First-principles data

## amorphous SiO2 with 4.1 F per nm², C atom (bonded to 3 H and N; one of 3 alike) of intact adsorbed NMe3, coverage 0.69 per nm²
HSE06 ΔSCF on r2SCAN+rVV10 geometries results
remark: not checked against measurements; one small patch, and a learned potential made the glass; the surface is metastable, as it has a lower form
core-level C 1s binding-energy shift (relative to C bonded to 3 H and N in gaseous NMe3): 1.05 eV

## bare, unpassivated ($\bar{1}$11) surface of the monoclinic polymorph of HfO$_2$, C atom (bonded to H and 2 C; one of 3 alike) of intact adsorbed pyridine, at a coverage of 0.76/nm²
HSE06 ΔSCF on r2SCAN+rVV10 geometries results
remark: not checked against measurements
C 1s core-level shift relative to C bonded to H and 2 C in gas-phase pyridine, averaged over 3 such atoms: 0.13 eV

## bare alpha-Al$_2$O$_3$ (0001), C atom (bonded to H, 2 C and Co; one of 5 alike) of intact adsorbed CoCp(CO)2, at a coverage of 0.73/nm²
PBEsol ΔSCF on r2SCAN+rVV10 geometries results
remark: not checked against measurements
core-level C 1s binding-energy shift (relative to C bonded to H, 2 C and Co in gaseous CoCp(CO)2): -0.05 eV